Computed values

formula; case; theory; remark; length of the shortest aluminum–oxygen bond [Å]; length of the longest aluminum–oxygen bond [Å]; interatomic distance of the Al-O bond (substrate to adsorbate) [Å]
bare α-Al2O3 (1-102) substrate; "surface Al atom (bonded to 5 O, and to O of the adsorbate; 0.1 Å below the adsorbate-free surface's top heavy atom; one of 2 alike) beside intact adsorbed acetic acid, coverage 0.82 per nm²"; r2SCAN+rVV10; at best metastable, as a reacted form is lower; 1.80; 2.12; 1.85